Calculated properties

## half-Heusler TaRuSb
r²SCAN results
occupied Ru d-band center: -2.46 eV